We ran a learned potential, on a structure that the potential relaxed and DFT didn't on KPdSe2 (Cmcm) and found that its volume by a learned potential, on a structure that it relaxed and DFT didn't is 25.40 Å³ per atom, its formation energy by a learned potential, on a structure that it relaxed and DFT didn't is -0.653 eV per atom and its energy above rivals by a learned potential, on a structure that it relaxed and DFT didn't is 141 meV per atom.